DFT (LDA) predicts that monoclinic Li$_2$MgSiS$_2$Te$_2$ (C2) (remark: doubtful: it includes the strain energy of another functional's geometry) has a formation energy per atom of -0.9 eV atom⁻¹. HISS predicts that tetragonal Ti$_2$Cu$_3$ (I4/mmm) (biaxial ε$_∥$ = +1%, (001) plane) (remark: doubtful: the k-mesh, or the interpolation on it, may be too coarse) has a net spin moment of 0.4 μ_B/atom. DFT-r2SCAN gives orthorhombic Nb$_3$FeCu (Fmmm) (biaxially strained by -2.25% in the (001) plane, cell otherwise fixed) an electronic density of states near the Fermi level (within about 0.2 eV) of 1.085 states/eV per atom, a ΔE vs. the undeformed cell of 18.73 meV per atom and an average in-plane stress (tensile positive) of -8.456 GPa. PET-MAD-S 1.6 (machine-learned potential) gives Cu7PtAu (Imm2) (+1.6% biaxial strain in the (100) plane) a volume of 13 Å³/atom. SevenNet-l3i5 (machine-learned potential) gives cubic MnPt$_{15}$ (Pm$\bar{3}$m) a C11 of 173.8 GPa, a C12 of 228.5 GPa and a C44 of 118.0 GPa. DFT-r2SCAN gives orthorhombic PbMg$_2$Se$_2$Te (Immm) (+2.25% axial strain along [001] at fixed cross-section) a calculated direct band gap of 1.524 eV. MVS gives trigonal CsHgTlCl$_6$ (P312) (under uniaxial strain of +2% in the [11$\bar{2}$0] direction) (remark: doubtful) a m$_h$* (harmonic average over directions) of 8.370 m₀. DFT-r2SCAN predicts that hexagonal Ta$_2$Mn$_3$Au (P6$_3$/mmc) has a formation energy per atom of 0.1 eV atom⁻¹. vdW-DF predicts that orthorhombic LaScAl$_2$O$_6$ (Imm2) (biaxially strained by +1.6% in the (001) plane, cell otherwise fixed) has a m$_h$* (harmonic average over directions) of 1.196 m₀. PET-OMAD-S (machine-learned potential) predicts that rhombohedral aluminum (R$\bar{3}$m) has a C44 of 23.99 GPa, a polycrystalline Poisson's ratio ν (Hill average) of 0.320, a polycrystalline longitudinal sound velocity of 6.637 km/s, a speed of sound (shear waves, polycrystal) of 3.418 km/s and a Debye temperature derived from elastic moduli of 449.8 K. Experiment gives Al (Fm-3m) a Poisson's ratio of 0.355 (298 K), a longitudinal speed of sound of 6.4 km/s (plate (bulk) velocity) and a transverse speed of sound of 3.1 km/s (torsion wave in bar). Experiment gives Al (phase not stated) a Debye temperature of 428 K (low temperature limit). MS-B86bl predicts that Sc3RuIr2Ga3 (P-62m) (remark: doubtful: it includes the strain energy of another functional's geometry) has a formation energy per atom of -0.8 eV atom⁻¹. DFT-r2SCAN predicts that orthorhombic Fe$_3$GaN (Cmcm) has a net spin moment of 1.3 μ_B/atom. DFT-PBEsol predicts that rhombohedral Au$_2$AgSn$_4$ (R$\bar{3}$m) has a volume of 23 Å³/atom. LDA+U+SOC predicts that KGdSeS (P2/m) has a m$_h$* (harmonic average over directions) of 0.410 m₀, a largest on-site spin moment of 6.833 μB and a maximum absolute site-resolved orbital moment m$_{orb}$ of 0.013 μB. PET-OMat-S (machine-learned potential) predicts that tetragonal Mg$_4$Ta$_2$Ni$_3$Pd$_3$ (P4/mmm) has an isotropic shear modulus μ (Hill approximation) of 43.81 GPa, a polycrystalline Young's modulus (Hill) of 116.1 GPa, a C11 of 154.6 GPa, a C12 of 69.61 GPa, a C13 of 102.3 GPa and a C33 of 138.9 GPa. DFT-r2SCAN gives tetragonal Fe$_2$AgGa$_3$ (P4/mmm) (spin polarization neglected) a volume of 13 Å³/atom. LAK predicts that tetragonal Sr$_2$Pd$_3$CuBi$_4$ (P$\bar{4}$m2) has an electronic density of states near the Fermi level (within about 0.2 eV) of 0.425 states/eV per atom. PET-OMat-S (machine-learned potential) predicts that ZrNb3Co (R3m) has a formation energy per atom of 0.1 eV atom⁻¹. rVV10 gives tetragonal carbon dioxide (P4$_2$/mnm) (under an applied pressure of 1.5 GPa) an electron effective mass m* of 0.74 m₀. rVV10 gives tetragonal TaNbSe (I4mm) a formation energy per atom of -0.5 eV atom⁻¹. WC predicts that MgCu2HfTe4 (I-42m) (remark: without LO-TO splitting) has an ω$_{max}$(Γ) of 254 cm^-1. rev-vdW-DF2 predicts that rhombohedral Ir$_3$Se$_4$ (R$\bar{3}$m) has a volume of 20 Å³/atom. DFT-PBEsol predicts that ilmenite-type LiNbO3 (R-3) (+3.6% shear strain between [1-100] and [0001]) has a ΔE vs. the undeformed cell of 0.928 meV per atom and a σ$_{shear}$ of 0.726 GPa. DFT-HSE06 predicts that orthorhombic Cs$_4$Ag$_2$PAs (Amm2) (biaxial ε$_∥$ = -1.6%, (100) plane) has a longest Cs–X distance (X = first-shell neighbor) of 4.370 Å and an out-of-plane strain normal to (100) of 1.627 %. PET-OMAD-S (machine-learned potential) gives triclinic SrCaSnGeSe$_4$ (P$\bar{1}$) a formation energy per atom of -1.1 eV atom⁻¹. DFT-HSE06 predicts that tetragonal TaCu$_2$Al (P4/mmm) (remark: without LO-TO splitting) has an ω$_{max}$(Γ) of 282 cm^-1. PET-MAD-S 1.6 (machine-learned potential) gives tetragonal Ca$_2$LaInSi (I4mm) a volume of 29 Å³/atom. DFT-PBEsol gives V6SnSi (Pm-3) a volume of 14 Å³/atom. DFT-PBEsol predicts that tetragonal Pb$_2$ZnMoO$_6$ (I4/m) has a volume of 12 Å³/atom. DFT (LDA) predicts that rhombohedral Tl$_3$AsTe$_3$ (R3m) has a volume of 31 Å³/atom. PET-OMat-S (machine-learned potential) gives orthorhombic HfZr$_2$Pt$_4$Ge$_4$ (Immm) a formation energy per atom of -0.8 eV atom⁻¹. rSCAN gives tetragonal Ag$_3$Sn$_2$Sb (P4/mmm) an electronic density of states near the Fermi level (within about 0.2 eV) of 0.359 states/eV per atom.